* CZr (space group Fm-3m, cubic), In diffusion via vacancies, on C's site, paired with a vacancy of C: RPBE on r2SCAN geometries (remark: the same calculation in r2SCAN missed its lab check) activation energy of diffusion at a fixed vacancy concentration 3.04 eV